monoclinic K₂Li₂PbO₄ (space group #12), neutral Li-site vacancy (VLi), 27-atom supercell
functional: PBEsol
computed widest gap near the Fermi level: 1.713 eV
computed gap between filled and empty levels: 0.000 eV